First-principles data

When a surface Pt atom (bonded to 9 Pt, and to Cl and Mo of the adsorbate; 0.1 Å above the adsorbate-free surface's top heavy atom) beside intact adsorbed MoO2Cl2 on bare Pt(111) (coverage 0.94 per nm²) is calculated with r2SCAN ΔSCF on r2SCAN+rVV10 geometries (remark: its lab check passed, but had no case like this; partly dissociated, with a bond stretched by over 18%), the Pt 4f7/2 binding energy (referenced to the Fermi level, calibrated to one measured line) is 70.95 eV, the Pt 4f7/2 CLS relative to the substrate component is -0.11 eV, the initial-state contribution to the substrate-referenced platinum 4f7/2 binding-energy shift is -0.24 eV and the screening component of the substrate-referenced platinum 4f7/2 binding-energy shift is 0.13 eV.